crystal; space group; theory; formation energy [eV atom⁻¹]; lab value
cubic antimony sesquioxide; -; DFT-r2SCAN; -1.40; formation enthalpy -708.8 kJ/mol (cubic, 298 K)
ZrI2; P-1; r2SCAN+D3; -1.01; ZrI2 (phase not stated): formation enthalpy -259.41 kJ/mol (298 K)
Ca3TlAs; Cmmm, orthorhombic; DFT-r2SCAN; -0.85; -
Li3V5O8; R-3m, rhombohedral; r2SCAN+U; -2.40; -